DFT-LDA gives Ga4C [P-43m] an atomic volume of 15.1 Å^3/atom.

r²SCAN predicts that NbTi3Si2Ge2 [Pmmm] has a crystallographic density Dx of 5.837 g/cm3, an average nearest-neighbor distance ⟨dNN⟩ of 2.607 Å, a lattice parameter along the a axis of 3.638 Å, a lattice constant b of 4.559 Å, a lattice parameter c of 7.512 Å and a mean distance d_avg of the 12 nearest atoms from the Nb site of 2.839 Å.